First-principles data

formula & symmetry & system & method & remark & result \\
\hline
La2Ir3AgSb4 & C222 & Sn substituting for Sb (site 3 of 3), 1 in 12 & r²SCAN+SOC & - & density of states within about 0.4 eV of the Fermi level 0.466 states/eV per atom \\
Cu$_2$CaGe & P6$_3$/mmc, #194 & - & HSE06 & - & density of states within about 0.4 eV of the Fermi level 0.247 states/eV per atom \\
AuMg$_2$BaSi & I4mm, #107 & In incorporated on the Au sublattice (In$_\text{Au}$), 1 in 5 & AM05 & - & density of states within about 0.4 eV of the Fermi level 0.403 states/eV per atom \\
Te$_3$P$_4$ & C2/m, #12 & - & HSE06+D3(BJ) & - & density of states within about 0.4 eV of the Fermi level 0.175 states/eV per atom \\
Al$_{11}$Co$_7$Ge & P1, #1 & middle pair & vdW-DF2 & - & density of states within about 0.4 eV of the Fermi level 0.518 states/eV per atom \\
Pd$_8$BaP$_2$ & C2/m, #12 & neutral vacancy on the Pd sublattice (V$_\text{Pd}$) (site 3 of 4), 33-atom cell & r²SCAN+SOC & - & density of states within about 0.4 eV of the Fermi level 0.407 states/eV per atom \\
PdPtSn & P-62m & - & HSE12s & doubtful & density of states within about 0.4 eV of the Fermi level 0.223 states/eV per atom \\
Zn$_3$Zr$_{16}$Hf$_2$N$_3$ & P1, #1 & middle pair & HSE06 & - & density of states within about 0.4 eV of the Fermi level 0.596 states/eV per atom \\
NiAsO2 & P1 & - & PBEsol & not the ground state; doubtful: the moment doesn't fit the electron count, so bands are partly filled on this k-mesh & density of states within about 0.4 eV of the Fermi level 0.391 states/eV per atom; spin polarisation near the Fermi level -19.07 %; largest spin moment on one atom 0.792 μB \\
CaZn4Si3 & P4/mmm & neutral Ca vacancy, 32-atom cell & PBEsol & - & density of states within about 0.4 eV of the Fermi level 0.233 states/eV per atom \\
Pd$_2$AsSe & P2$_1$/c, #14 & neutral Se self-interstitial (Se$_\text{i}$), 32-atom cell & PBEsol & - & density of states within about 0.4 eV of the Fermi level 0.472 states/eV per atom \\
In$_2$AlPdRhPtZr$_3$ & Pm, #6 & - & MS-B86bl & - & density of states within about 0.4 eV of the Fermi level 0.381 states/eV per atom \\
MnZn11Ga & Cm & - & PBEsol & - & density of states within about 0.4 eV of the Fermi level 0.352 states/eV per atom; spin polarisation near the Fermi level -22.94 %; largest spin moment on one atom 1.979 μB \\
RhTi$_3$ & Cmcm, #63 & - & PBEsol & - & density of states within about 0.4 eV of the Fermi level 1.034 states/eV per atom \\
VPd3Au12 & P4/mmm & Cu substituting for Pd (site 2 of 2), 1 in 6 & PBEsol & - & density of states within about 0.4 eV of the Fermi level 0.529 states/eV per atom; spin polarisation near the Fermi level 28.14 %; net spin moment of the cell 5.719 μB; largest spin moment on one atom 2.349 μB \\
FeNi2 & P-62m & neutral H interstitial, 27-atom cell & PBEsol & - & density of states within about 0.4 eV of the Fermi level 0.955 states/eV per atom; spin polarisation near the Fermi level -38.13 %; net spin moment of the cell 33.98 μB; largest spin moment on one atom 2.666 μB \\
Ag$_2$CaTeSe$_4$ & Imma, #74 & neutral Te-on-Ca antisite (Te$_\text{Ca}$), 32-atom cell & HSE03 & - & density of states within about 0.4 eV of the Fermi level 0.212 states/eV per atom \\
YIrO4 & P21/c & - & PBEsol & - & density of states within about 0.4 eV of the Fermi level 0.588 states/eV per atom \\
Zr3Zn3N & Fd-3m & Ta substituting for Zr, 1 in 12 & AM05 & - & density of states within about 0.4 eV of the Fermi level 0.651 states/eV per atom \\
Fe$_2$VC & Pna2$_1$, #33 & - & rev-vdW-DF2 & - & density of states within about 0.4 eV of the Fermi level 0.976 states/eV per atom; spin polarisation near the Fermi level -23.20 %; largest spin moment on one atom 1.469 μB \\
Cu$_3$AuBa$_2$As$_4$ & C222, #21 & - & r2SCAN & - & density of states within about 0.4 eV of the Fermi level 0.359 states/eV per atom \\
Al$_{12}$Cu$_3$Ag & Fmmm, #69 & - & r2SCAN & - & density of states within about 0.4 eV of the Fermi level 0.274 states/eV per atom \\
Al$_8$Fe$_4$Sc & I4/mmm, #139 & neutral vacancy on the Al sublattice (V$_\text{Al}$) (14-fold site), 26-atom cell & HISS & - & density of states within about 0.4 eV of the Fermi level 0.293 states/eV per atom; spin polarisation near the Fermi level -13.49 %; net spin moment of the cell 19.31 μB; largest spin moment on one atom 2.725 μB \\
Ni6Sb & P4/mmm & neutral Sb-on-Ni antisite (site 1 of 3), 28-atom cell & LDA & - & density of states within about 0.4 eV of the Fermi level 1.383 states/eV per atom; net spin moment of the cell 0.028 μB; largest spin moment on one atom 0.002 μB \\